Computed values

r2SCAN gives Ca3Cu2In7 (R-3m, No. 166) an interband part of Im ε(ω) at a photon energy of 3 eV of 12 and an interband part of Im ε(ω) at a photon energy of 5 eV of 4.1.

r2SCAN predicts that Ca4RuIn (C2/c, No. 15) has an interband part of Im ε(ω) at a photon energy of 3 eV of 7.2 and an interband part of Im ε(ω) at a photon energy of 5 eV of 3.3.

r2SCAN gives RuIr2Zn (P4/mmm, No. 123) an interband part of Im ε(ω) at a photon energy of 3 eV of 21 and an interband part of Im ε(ω) at a photon energy of 5 eV of 8.1.

r2SCAN gives La2Cu4Ga3Sn (P-4m2) an interband part of Im ε(ω) at a photon energy of 3 eV of 8.8 and an interband part of Im ε(ω) at a photon energy of 5 eV of 8.1.

r²SCAN+rVV10 predicts that Au2SnTe3 (Imm2) has an interband part of Im ε(ω) at a photon energy of 3 eV of 11 and an interband part of Im ε(ω) at a photon energy of 5 eV of 6.8.

r2SCAN gives BaPdAuGaSn (P4/nmm, No. 129) an interband part of Im ε(ω) at a photon energy of 3 eV of 6.1 and an interband part of Im ε(ω) at a photon energy of 5 eV of 6.1.

r2SCAN predicts that Sc3Pt2Ga4 (C2/m) has an interband part of Im ε(ω) at a photon energy of 0.5 eV of 32, an interband part of Im ε(ω) at a photon energy of 0.75 eV of 20, an interband part of Im ε(ω) at a photon energy of 1 eV of 23, an interband part of Im ε(ω) at a photon energy of 1.25 eV of 29, an interband part of Im ε(ω) at a photon energy of 1.5 eV of 32 and an interband part of Im ε(ω) at a photon energy of 2 eV of 19.

r2SCAN predicts that PtAu5 (Cmmm, No. 65) has an interband part of Im ε(ω) at a photon energy of 3 eV of 7.6 and an interband part of Im ε(ω) at a photon energy of 5 eV of 5.2.

r2SCAN predicts that Sr3AgAl4 (Pmmn, No. 59) has an interband part of Im ε(ω) at a photon energy of 0.5 eV of 23, an interband part of Im ε(ω) at a photon energy of 0.75 eV of 19, an interband part of Im ε(ω) at a photon energy of 1 eV of 26, an interband part of Im ε(ω) at a photon energy of 1.25 eV of 24, an interband part of Im ε(ω) at a photon energy of 1.5 eV of 22 and an interband part of Im ε(ω) at a photon energy of 2 eV of 19.

r2SCAN predicts that Sc2CoRu (Fm-3m, No. 225) has an interband part of Im ε(ω) at a photon energy of 3 eV of 12 and an interband part of Im ε(ω) at a photon energy of 5 eV of 12.

r2SCAN gives Ca2Pd4InSn3 (P-4m2, No. 115) an interband part of Im ε(ω) at a photon energy of 3 eV of 4.8 and an interband part of Im ε(ω) at a photon energy of 5 eV of 6.1.

r2SCAN gives Zr2NbRu5B2 (P4/mbm, No. 127) an interband part of Im ε(ω) at a photon energy of 0.5 eV of 20, an interband part of Im ε(ω) at a photon energy of 0.75 eV of 11, an interband part of Im ε(ω) at a photon energy of 1 eV of 15, an interband part of Im ε(ω) at a photon energy of 1.25 eV of 17, an interband part of Im ε(ω) at a photon energy of 1.5 eV of 22 and an interband part of Im ε(ω) at a photon energy of 2 eV of 30.